Task: estimate the r2SCAN+rVV10 result for hexafluorobutadiene adsorbed on fluorinated β-Ga2O3(010), with 2.9 terminal F and 8.7 bridging F per nm² (coverage 0.73 per nm², intact) (remark: the surface is metastable, as it has a lower form).
Answer: minimum F-Ga distance between adsorbate F and surface Ga 2.21 Å, largest C-F bond length change, adsorbed minus free molecule 0.057 Å and largest C-C bond length change upon adsorption -0.015 Å